Simulation summary

| Compound | Symmetry | Theory | Theoretical E$_g$ [eV] |
|---|---|---|---|
| AsS3 | P321 | r2SCAN+rVV10 | 2.1 |
| As4 Ca3 Co1 O14 | C2, No. 5 | r2SCAN+U | 3.3 |